Simulation summary

Calculations on a surface Ni atom (bonded to 4 Si, and to S of the adsorbate; 0.2 Å above the adsorbate-free surface's top heavy atom) beside intact adsorbed SO2 on bare, unpassivated NiSi(010) (space group No. 62, Pnma setting, b shortest) (coverage 0.89 per nm²) with RPBE ΔSCF on r2SCAN+rVV10 geometries (remark: its lab check passed, but had no case like this; the thin slab distorts; the surface is metastable, as it has a lower form; its calibration, in a metal, may not carry over) yield a BE(Ni 2p3/2) relative to the Fermi edge with single-line experimental calibration of 853.12 eV.